Q: What does PBEsol give for SnOS in P213 (remark: doubtful: the gap is so narrow that the bands may be inverted)?
A: The average electron effective mass is 0.07 m₀.

Q: What does PET-OMAD-S (machine-learned potential) give for ScGaAlN3 in P3m1 (with the lattice vectors of ScInAlN3)?
A: The elastic constant C11 is 318.2 GPa, the elastic constant C12 is 85.60 GPa, the elastic constant C13 is 14.14 GPa, the elastic constant C33 is 363.7 GPa and the elastic constant C44 is -191.4 GPa.

Q: What does PBEsol give for magnesium oxide in Fm-3m (shear strain of +2.25% between the [001] and [110] directions)?
A: The bulk modulus B is 158 GPa.
As measured, unstrained MgO (cubic, Fm-3m) has a bulk modulus of 160 GPa.

Q: What does r²SCAN give for TaWMo2 in Cmm2?
A: The lowest optical phonon frequency at Γ (imaginary shown as negative) is 101.7 cm⁻¹.

Task: estimate the PET-OMAD-S (machine-learned potential) result for GaAlN2 in R-3m (remark: without LO-TO splitting).
Answer: ω_max(Γ) 666 cm⁻¹

Q: What does LDA give for TiPdGe in F-43m?
A: The lowest optical phonon frequency at Γ (imaginary shown as negative) is 214.0 cm⁻¹.

Q: What does r²SCAN give for TlBiSe2 in I4/mcm?
A: The mass density is 7.734 g/cm³, the mean NN distance is 3.013 Å, the lattice constant a is 8.112 Å, the cell length c is 7.457 Å and the average Bi-site bond length (4 nearest neighbors) is 2.853 Å.

Task: estimate the HSE06@PBE result for NaInSe2 in R-3m (2 GPa).
Answer: computed smallest direct gap 2.119 eV

Q: What does GFN1-xTB (tight binding) give for CuAg3Br4 in Pm-3m?
A: The isotropic shear modulus μ (Hill approximation) is 11.42 GPa, the VRH Young's modulus is 32.16 GPa, the frequency of the highest optical mode at Γ in the computed cell is 142.1 cm⁻¹, the ν (Hill average) is 0.408, the longitudinal sound speed in the polycrystalline material is 3.462 km s⁻¹ and the polycrystalline shear wave velocity is 1.365 km s⁻¹.

Q: What does PBEsol give for defect chalcopyrite ZnGa2S4 in I-4?
A: The average electron effective mass is 0.22 m₀.

Q: What does CHGNet 0.3.0 (machine-learned potential) give for titanium dibromide in Fm-3m?
A: The atomic volume is 25 Å3/atom.

Q: What does PBE give for VZr2CN2 in I4mm?
A: The net magnetization is 0.2 Bohr magnetons per atom.